{"compound": "Zn4Cu2Mg", "space_group": "I4/mmm, no. 139", "system": "point defect V_Zn⁰, 28-atom cell", "method": "r²SCAN", "mean density of states in a window of roughly ±0.4 eV centred on E_F [states/eV per atom]": 0.282}
{"compound": "AlZn2Ag9", "space_group": "P4/mmm, no. 123", "system": "point defect Zn_Ag⁰ (site 2 of 4), 24-atom cell", "method": "LDA", "mean density of states in a window of roughly ±0.4 eV centred on E_F [states/eV per atom]": 0.311}